DFT results

## potassium lithium magnesium hydride (K2Li2Mg3H10) [I4/mmm]
r²SCAN results
cell volume per atom: 11.3 A^3/atom

## AcAsTe [Pnma]
r²SCAN results
formation enthalpy: -1.49 eV per atom